Crystal	Space group	System	Theory	Remark	Result
WNi3	Pm-3n	-	PET-OMAD-S (machine-learned potential)	-	lowest zone-centre optic mode frequency (negative when imaginary) 88.73 cm⁻¹
AgAuCdGeTe4	I-4	-	HISS	-	average volume per atom 32 A^3/atom
iron nitride Fe3N2	I4/mmm	uniaxial strain ε = -0.75% along [100]	r2SCAN	not the ground state; doubtful: the cells may be in different spin or electronic states, so their differences needn't come from the stated change	N(E) within ~0.4 eV of E_F 0.719 states/eV per atom; highest Gamma-point phonon wavenumber of the calculated cell 613.6 cm⁻¹; largest local magnetic moment (spin contribution) 2.951 μ_B; strain-induced change in total energy -7.268 meV per atom; uniaxial stress σ (positive in tension) -0.851 GPa
Ba-Mg-Ag-Zn compound BaMgAg2Zn	Imm2	-	LDA (VWN)	-	N(E) within ~0.2 eV of E_F 0.481 states/eV per atom